DFT results

β-TaON; evGW0; calculated band gap: 3.11 eV [experiment: band gap 2.5 eV]
La2CuInSe5 [Pnma]; HSE06 hybrid DFT; formation energy: -1.52 eV per atom